Within PBEsol, Zr3TiN4 (Pm-3m) is found to have a D(E) averaged from about 0.2 eV below to about 0.2 eV above EF of 0.385 states/eV per atom.